1. ScHfCuZn in P4mm: r²SCAN occupation n_3d per Sc atom 2.0, occupied Sc 3d band center relative to the Fermi level -1.82 eV, occupation n_5d per Hf atom 3.4, occupied Hf 5d band center relative to the Fermi level -2.10 eV, occupation n_3d per Cu atom 9.6, occupied Cu 3d band center relative to the Fermi level -3.49 eV
2. Rb2OsBr4Cl2 in C2/m: r²SCAN+rVV10 occupation n_4p per Rb atom 6.0, mean energy of the filled rubidium 4p states measured from the valence band edge -10.40 eV, occupation n_5d per Os atom 6.2, mean energy of the filled osmium 5d states measured from the valence band edge -3.36 eV, occupation n_4p per Br atom 5.4, mean energy of the filled bromine 4p states measured from the valence band edge -2.63 eV
3. Au5SiSb in P4/mmm: r²SCAN occupation n_5p per Sb atom 3.5, occupied Sb 5p band center relative to the Fermi level -4.18 eV
4. C14 Laves phase BaMg2: r²SCAN occupation n_5p per Ba atom 6.0, occupied Ba 5p band center relative to the Fermi level -14.23 eV
5. PdAu2F8 in P21/c: r²SCAN occupation n_4d per Pd atom 8.2, mean energy of the filled palladium 4d states measured from the valence band edge -1.54 eV, occupation n_5d per Au atom 8.7, mean energy of the filled gold 5d states measured from the valence band edge -3.15 eV, occupation n_2p per F atom 5.6, mean energy of the filled fluorine 2p states measured from the valence band edge -3.61 eV
6. Cr5SiB2 in I4/mcm: r²SCAN occupation n_3d per Cr atom 5.1, occupied Cr 3d band center relative to the Fermi level -2.63 eV, occupation n_3p per Si atom 3.0, occupied Si 3p band center relative to the Fermi level -4.18 eV, occupation n_2p per B atom 2.6, occupied B 2p band center relative to the Fermi level -4.45 eV
7. Ni4AlGe in Pmc21: r²SCAN occupation n_4p per Ge atom 3.1, occupied Ge 4p band center relative to the Fermi level -4.82 eV
8. Ca4TiSn3Si4O20 in P-1: r²SCAN occupation n_3p per Si atom 0.9, mean energy of the filled silicon 3p states measured from the valence band edge -3.89 eV, occupation n_2p per O atom 5.1, mean energy of the filled oxygen 2p states measured from the valence band edge -2.19 eV
9. Ba2PdPtAu6 in C2/m: r²SCAN occupation n_5p per Ba atom 6.0, occupied Ba 5p band center relative to the Fermi level -13.82 eV, occupation n_4d per Pd atom 9.5, occupied Pd 4d band center relative to the Fermi level -2.35 eV, occupation n_5d per Pt atom 9.3, occupied Pt 5d band center relative to the Fermi level -2.58 eV
10. Tl6I5Br in C2/m: r²SCAN+rVV10 occupation n_6s per Tl atom 2.0, mean energy of the filled thallium 6s states measured from the valence band edge -4.21 eV, occupation n_6p per Tl atom 0.9, occupation n_5p per I atom 5.2, mean energy of the filled iodine 5p states measured from the valence band edge -1.72 eV, occupation n_4p per Br atom 5.4
11. Ni4Fe4PdS8 in F-43m: r²SCAN occupation n_3d per Ni atom 8.8, occupied Ni 3d band center relative to the Fermi level -2.16 eV, occupation n_3d per Fe atom 6.5, occupied Fe 3d band center relative to the Fermi level -3.56 eV, occupation n_4d per Pd atom 9.0, occupied Pd 4d band center relative to the Fermi level -2.97 eV
12. Fr2PtSe2 in Immm: r²SCAN+rVV10 occupation n_5d per Pt atom 8.8, mean energy of the filled platinum 5d states measured from the valence band edge -2.67 eV, occupation n_4p per Se atom 4.8, mean energy of the filled selenium 4p states measured from the valence band edge -2.78 eV
13. VFeCoNi in Pmmm: r²SCAN occupation n_3d per V atom 3.9, occupied V 3d band center relative to the Fermi level -2.65 eV, occupation n_3d per Fe atom 6.7, occupied Fe 3d band center relative to the Fermi level -3.05 eV, occupation n_3d per Co atom 7.9, occupied Co 3d band center relative to the Fermi level -2.44 eV
14. MgTiZnIn in Pmmm: r²SCAN occupation n_3d per Ti atom 3.2, occupied Ti 3d band center relative to the Fermi level -1.15 eV, occupation n_3d per Zn atom 10, occupied Zn 3d band center relative to the Fermi level -7.29 eV, occupation n_5s per In atom 1.4, occupied In 5s band center relative to the Fermi level -6.04 eV
15. CsRbOsF6 in P312: r²SCAN occupation n_5p per Cs atom 6.0, mean energy of the filled cesium 5p states measured from the valence band edge -8.48 eV, occupation n_4p per Rb atom 6.0, mean energy of the filled rubidium 4p states measured from the valence band edge -10.90 eV, occupation n_5d per Os atom 5.4, mean energy of the filled osmium 5d states measured from the valence band edge -4.03 eV
16. Mg4RhCu3 in P4/mmm: r²SCAN occupation n_4d per Rh atom 9.0, occupied Rh 4d band center relative to the Fermi level -2.17 eV, occupation n_3d per Cu atom 9.9, occupied Cu 3d band center relative to the Fermi level -3.18 eV